[PBE] B2 ScCd in #221, (110) surface, slab thickness = 12.3 Å: electronic density of states near the Fermi level (within about 0.2 eV) = 1.224 states/eV per atom
[r²SCAN+rVV10] In2Ga3AlN6 in P3m1, Zn substituting for In (site 2 of 2), 1 in 8 (remark: doubtful: it includes the strain energy of another functional's geometry): energy of substitution = 0.7 eV
[WC] NiCrO4 in Cmcm: calculated occupied-unoccupied gap = 0.093 eV
[PBEsol] intermetallic Fe3Co in #65, (010) surface, slab thickness = 5.9 Å (remark: doubtful): electronic density of states near the Fermi level (within about 0.2 eV) = 0.888 states/eV per atom
[PBEsol] CuInO2 (copper indium oxide) in #156, (11-20) surface, slab thickness = 6.9 Å: E_vac − E_CBM = 4.7 eV
[r2SCAN] intermetallic NbPt2Al3 in #26, (110) surface, slab thickness = 11.2 Å (remark: doubtful: it includes the strain energy of another functional's geometry): surface energy σ = 1.9 J/m^2
[PBEsol] fluorite-type CoSi2 in Fm-3m, neutral N interstitial, 24-atom cell, Si-rich (remark: doubtful: it includes the strain energy of another functional's geometry): formation energy = 1.1 eV
[PBE] Mg2SnGeO6 in #146, neutral magnesium vacancy defect (site 1 of 2), 40-atom host supercell, chemical potentials taken from the elemental phases (remark: doubtful: it includes the strain energy of another functional's geometry): formation energy = 8.9 eV
[vdW-DF-C09] InGaSe2 (indium gallium selenide) in #123, (110) surface, slab thickness = 11.5 Å: work function = 4.7 eV
[PBE] Pt in #166, neutral carbon at an interstitial site, +2.4% biaxial (111) strain, 27-atom supercell, elemental reference states (remark: doubtful: it includes the strain energy of another functional's geometry): formation energy = 2.3 eV
[vdW-DF-cx] tetragonal BaFe2As2 in I4/mmm, Co substituting for Fe, 10% Co: electronic density of states near the Fermi level (within about 0.4 eV) = 0.750 states/eV per atom
[HSE06@PBE] β-Si3N4, (0001) surface, slab thickness = 4.4 Å: calculated E_gap = 2.6 eV [experiment: bulk Si3N4 (amorphous): band gap = 5.0 eV (stoichiometric)]
[vdW-DF2] CuCrSe2 (copper chromium selenide) in #160, (11-20) surface, slab thickness = 7.4 Å: electronic density of states near the Fermi level (within about 0.2 eV) = 0.241 states/eV per atom, spin polarization around the Fermi energy = 100 %, largest local spin magnetic moment μ_spin = 3.172 μB
[PBE] Fe, thin film exposing the (110) face, approximately 8 Å thick: work function = 4.8 eV
[r2SCAN] HfZrTi2O8 (hafnium zirconium titanium oxide) in #21, neutral oxygen vacancy defect (next to 2 Ti and 1 Zr), 36-atom supercell (remark: doubtful): net spin magnetisation per cell = 2 μB
[r²SCAN+D3(BJ)] NbMoS4 (niobium molybdenum sulfide) in #8: avg. interlayer spacing = 6.006 Å
[r2SCAN] TaNb3P4 (tantalum niobium phosphide) in #25, hafnium dopant on a niobium site (site 3 of 3), biaxial ε∥ = -1.2% on (010) ≡ {100}_tet, doping level 1/12 (remark: doubtful: the average over energy may be far from the value at the Fermi level itself, and can even change the other way): electronic density of states near the Fermi level (within about 0.4 eV) = 0.298 states/eV per atom
[PBE] RhCoAl2 in P4/mmm (remark: without LO-TO splitting): highest-frequency Γ mode without LO–TO splitting = 412 cm⁻¹
[WC] ScGa2N3 (scandium gallium nitride) in #156, neutral lithium at an interstitial site, 48-atom supercell (remark: doubtful: the moment doesn't fit the electron count, so bands are partly filled on this k-mesh): net spin magnetisation per cell = 0.875 μB, largest local spin magnetic moment μ_spin = 0.163 μB
[PBE] C in R-3, (10-11) surface, 10.2 Å film, hydrogen-capped: calculated Eg (direct) = 4.789 eV [experiment: bulk C (diamond, Fd-3m): smallest direct gap = 7.4 eV (298 K)]
[PBEsol] InBP2 in #160, (11-20) surface, slab thickness = 7.2 Å: ionization potential (IP) = 5.1 eV
[PBEsol] FeB (iron boride) in #62, (001) surface, slab thickness = 4.0 Å: surface energy σ = 3.2 J/m^2
[rSCAN] NaYS2 (sodium yttrium sulfide) in #166, (11-20) surface, slab thickness = 7.9 Å: calculated Eg (direct) = 2.819 eV
[PBEsol] MgZnO2, (11-20) film, about 8 Å thick ({110} on the underlying cubic axes), with Cu for the outermost Zn: ionization potential (IP) = 4.8 eV